Calculated properties

formula & symmetry & case & method & volume [Å3/atom] \\
\hline
ZnCuSn2O6 & Cm & - & PET-OMat-S (machine-learned potential) & 13.7 \\
C14 NbMn$_{2}$ & - & -1.5% uniaxial strain along [11-20] & MACE-MPA-0 (machine-learned potential) & 13.1 \\